Simulation summary

compound & symmetry & case & functional & magnetic moment [μ_B/atom] \\
\hline
CuPd$_{5}$Ti$_{2}$ & I4/mmm & - & PBEsol & 0.12 \\
CrSeI & P21/m & sheet, 2 layers & rVV10 & 1.00 \\
KMnF6 & R-3m & - & r2SCAN & 0.25 \\
Pb$_{2}$ZnRh$_{4}$Fe & P4/mmm & - & r2SCAN & 0.52 \\
CaMnNiP2 (100) surface & I-4m2 & 7.5 Å film & rMS-RPBEl & 0.39 \\
CoIrRu$_{2}$(11-20) slab & P-6m2 & film 4.0 angstroms in thickness & HSEsol & 1.35 \\
CuCoCl3I & P1 & - & r2SCAN & 0.67 \\
Fe$_{4}$ScAs$_{2}$(001) slab & P4$_{2}$/mnm & film 9.3 angstroms in thickness & PBEsol & 1.00 \\
AuCoBaP(100) slab & P4/nmm & film 5.7 angstroms in thickness & r2SCAN & 0.06 \\
Ga$_{2}$PdMn & P4/mmm & - & r2SCAN & 0.69 \\
NbFeGe$_{2}$(100) slab & P4/nmm & film 7.2 angstroms in thickness & v2-sregTM & 0.48 \\
V$_{2}$KBr$_{2}$Cl$_{4}$ & C2 & - & r2SCAN & 0.56 \\
Ga$_{4}$CoRh$_{3}$(110) slab & P4/mmm & film 10.5 angstroms in thickness & HSE06 & 0.15 \\
NiCo$_{4}$Fe$_{5}$(110) slab & P4/m & film 8.8 angstroms in thickness & r2SCAN & 2.34 \\
Ti4NiZn & P4/mmm & (110) surface, 6.3 Å film & LDA & 0.33 \\
CaScTaIr2 & - & (100) slab, about 9 Å thick, with Rh for the outermost Ir & LDA & 0.00 \\